{"formula": "F6Mn2Pb", "sg": "#162", "xc": "DFT-PBEsol", "remark": "doubtful", "hole conductivity effective mass (directional harmonic mean) [m0]": 2.783}
{"formula": "AgLaO4Ti", "sg": "#129", "case": "under 12 GPa", "xc": "DFT-PBEsol", "hole conductivity effective mass (directional harmonic mean) [m0]": 1.090}